amorphous Ga-Zn oxide (Ga:Zn = 1:1), Zn atom (with a share of the trapped electrons; neighbours O at 1.89, 1.93 and 2.18 Å; nearest metal Ga at 2.40 Å; 4.86 Å from the defect) at interstitial H (charge -1; as a hydroxyl; nearest metals Zn at 2.4 Å, Ga at 2.4 Å, Zn at 2.4 Å, Zn at 2.6 Å and Ga at 3.2 Å) | LAK ΔSCF on r2SCAN geometries (remark: not checked against measurements; a learned potential made the glass; metals trap two of the electrons; includes a lasting rearrangement of the glass; without the cell's charged background, about 0.2 eV higher per unit of positive charge) | Zn 2p core-level shift (CLS) from the mean Zn binding energy in the pristine film -0.51 eV
amorphous oxide of In and Zn in the atomic ratio 1:3, Zn atom (neighbours O at 1.89, 1.93, 1.96 and 2.06 Å; nearest metal Zn at 2.68 Å; 2.51 Å from the defect) at interstitial H (charge +1; as a hydroxyl; nearest metals Zn at 2.3 Å, Zn at 2.5 Å, Zn at 2.5 Å, Zn at 2.5 Å and In at 2.6 Å) | HSE06 ΔSCF on r2SCAN geometries (remark: not checked against measurements; a learned potential made the glass; without the cell's charged background, about 0.2 eV higher per unit of positive charge) | Zn 2p core-level shift (CLS) from the mean Zn binding energy in the pristine film 0.34 eV
amorphous oxide of In and Zn in the atomic ratio 2:1, Zn atom (neighbours O at 1.89, 2.00, 2.23 and 2.30 Å; H at 1.74 Å; nearest metal In at 3.11 Å; 1.74 Å from the defect) at an O vacancy holding one H (charge +1; as H on metal; the missing O was bonded to 4 In and 1 Zn; nearest metals Zn at 2.1 Å, In at 2.3 Å, In at 2.3 Å, In at 2.5 Å and In at 2.7 Å) | r2SCAN ΔSCF (remark: not checked against measurements; a learned potential made the glass; without the cell's charged background, about 0.2 eV higher per unit of positive charge) | Zn 2p core-level shift (CLS) from the mean Zn binding energy in the pristine film 0.31 eV
amorphous In-Zn oxide (In:Zn = 1:1), Zn atom (neighbours O at 1.97, 1.98, 2.02 and 2.10 Å; nearest metal Zn at 2.95 Å; 2.08 Å from the defect) at an O vacancy (charge +2; the missing O was bonded to 2 In and 2 Zn; nearest metals Zn at 2.1 Å, In at 2.3 Å, Zn at 2.5 Å, In at 3.0 Å and In at 3.6 Å) | HSE06 ΔSCF on r2SCAN geometries (remark: not checked against measurements; a learned potential made the glass; includes a lasting rearrangement of the glass; without the cell's charged background, about 0.2 eV higher per unit of positive charge) | Zn 2p core-level shift (CLS) from the mean Zn binding energy in the pristine film 0.52 eV
amorphous In-Ga-Zn oxide (In:Ga:Zn = 1:2:1), Zn atom (neighbours O at 1.88, 1.90, 1.94 and 2.20 Å; nearest metal Ga at 2.83 Å; 3.06 Å from the defect) at interstitial H (charge +1; as a hydroxyl; nearest metals Ga at 2.4 Å, Ga at 2.8 Å, Ga at 2.8 Å, Zn at 2.8 Å and Ga at 2.9 Å) | HSE06 ΔSCF on r2SCAN geometries (remark: not checked against measurements; a learned potential made the glass; includes a lasting rearrangement of the glass; without the cell's charged background, about 0.2 eV higher per unit of positive charge) | Zn 2p core-level shift (CLS) from the mean Zn binding energy in the pristine film -0.39 eV
amorphous In-Zn oxide (In:Zn = 1:5), Zn atom (neighbours O at 1.83, 1.86 and 1.95 Å; nearest metal Zn at 2.95 Å; 2.75 Å from the defect) at interstitial H (charge +1; as a hydroxyl; nearest metals Zn at 2.2 Å, Zn at 2.3 Å, Zn at 2.5 Å, Zn at 2.8 Å and Zn at 2.9 Å) | HSE06 ΔSCF on r2SCAN geometries (remark: not checked against measurements; a learned potential made the glass; without the cell's charged background, about 0.2 eV higher per unit of positive charge) | Zn 2p core-level shift (CLS) from the mean Zn binding energy in the pristine film 0.92 eV
bilayer of a-Al₂O₃ on top of a-InGa₃Zn₂O₈, Zn atom (bonded to 3 O at 1.82 to 1.99 Å; 2.8 Å from the defect's centre; 0.2 Å into the amorphous InGa3Zn2O8 from the interface) at an O vacancy (charge +2; 0.2 Å into the amorphous InGa3Zn2O8 from the interface) in a stack | HSE06 ΔSCF (remark: atoms' shifts narrowly missed their lab check; one small model of the interface; includes a wider rearrangement of the stack) | Zn 2p core-level shift with respect to the mean binding energy in the interior of a-InGa₃Zn₂O₈ without the defect 1.90 eV
amorphous oxide of Ga and Zn in the atomic ratio 1:2, metal atom (of those within 4 Å) whose 1s level changes most at an O vacancy (charge +2) | HSE06 ΔSCF on r2SCAN geometries (remark: not checked against measurements; a learned potential made the glass; without the cell's charged background, about 0.2 eV higher per unit of positive charge; most sites include a lasting rearrangement of the glass) | ΔEB(Zn 2p) relative to the Zn average in the defect-free film (mean of 25 sites where the atom is Zn) 0.54 eV | lower end of the range of Zn 2p binding-energy shifts ΔEb at 25 Zn sites (zero at the Zn mean of the film without defects) -1.05 eV | XPS binding-energy shift of Zn 2p from the zinc average in the defect-free film (highest value among 25 sites where the probed atom is Zn) 1.13 eV | Zn 2p core-level shift (CLS) averaged over the 14 sites with 3 O as bonded neighbours and referenced to the mean Zn binding energy in the defect-free film 0.77 eV | Zn 2p core-level shift (CLS) averaged over the 11 sites with 4 O as bonded neighbours and referenced to the mean Zn binding energy in the defect-free film 0.25 eV
amorphous InGaZnO₄ quenched at 3 K/ps, Zn atom (neighbours O at 1.97, 1.99 and 2.02 Å; H at 1.66 Å; nearest metal Zn at 3.02 Å; 1.66 Å from the defect) at an O vacancy holding one H (charge -1; as H on metal; the missing O was bonded to 2 In and 2 Zn; nearest metals In at 1.7 Å, Zn at 1.9 Å, In at 2.1 Å, Zn at 2.4 Å and Ga at 3.4 Å) | HSE06 ΔSCF on r2SCAN geometries (remark: not checked against measurements; a learned potential made the glass; it may ionize in a larger cell; metals trap two of the electrons, and in HSE06 such forms are almost never as stable as charge +1; without the cell's charged background, about 0.2 eV higher per unit of positive charge) | Zn 2p core-level shift (CLS) from the mean Zn binding energy in the pristine film 0.04 eV
amorphous InGaZnO_x (In/Ga/Zn molar ratio 1/3/2), Zn atom (neighbours O at 1.93, 1.94 and 2.13 Å; H at 1.68 Å; nearest metal Ga at 2.98 Å; 1.68 Å from the defect) at an O vacancy holding one H (charge +1; as H on metal; the missing O was bonded to 2 In, 1 Ga and 1 Zn; nearest metals In at 2.0 Å, Zn at 2.1 Å, In at 2.4 Å, Ga at 3.0 Å and Ga at 3.3 Å) | LAK ΔSCF on r2SCAN geometries (remark: not checked against measurements; a learned potential made the glass; without the cell's charged background, about 0.2 eV higher per unit of positive charge) | Zn 2p core-level shift (CLS) from the mean Zn binding energy in the pristine film 0.33 eV
amorphous oxide of Ga and Zn in the atomic ratio 2:1, metal with a share of the trapped electrons at interstitial H (charge -1; with two electrons trapped on metals) | r2SCAN ΔSCF (remark: not checked against measurements; a learned potential made the glass; without the cell's charged background, about 0.2 eV higher per unit of positive charge; some sites may ionize in a larger cell; some sites aren't minima in HSE06; most sites include a lasting rearrangement of the glass) | ΔEB(Zn 2p) relative to the Zn average in the defect-free film (mean of 21 sites where the atom is Zn) -0.27 eV | lower end of the range of Zn 2p binding-energy shifts ΔEb at 21 Zn sites (zero at the Zn mean of the film without defects) -0.92 eV | XPS binding-energy shift of Zn 2p from the zinc average in the defect-free film (highest value among 21 sites where the probed atom is Zn) 0.34 eV | Zn 2p core-level shift (CLS) averaged over the 3 sites with 2 O as bonded neighbours and referenced to the mean Zn binding energy in the defect-free film -0.15 eV | Zn 2p core-level shift (CLS) averaged over the 18 sites with 3 O as bonded neighbours and referenced to the mean Zn binding energy in the defect-free film -0.29 eV
amorphous InGaZnO_x (In/Ga/Zn molar ratio 1/1/4), Zn atom (neighbours O at 1.87, 1.89 and 1.94 Å; nearest metal Ga at 2.65 Å; 2.23 Å from the defect) at an O vacancy (charge +2; the missing O was bonded to 1 In and 2 Zn; nearest metals Zn at 1.9 Å, Zn at 2.2 Å, Zn at 2.6 Å, In at 3.0 Å and In at 3.4 Å) | LAK ΔSCF on r2SCAN geometries (remark: not checked against measurements; a learned potential made the glass; without the cell's charged background, about 0.2 eV higher per unit of positive charge) | Zn 2p core-level shift (CLS) from the mean Zn binding energy in the pristine film 0.83 eV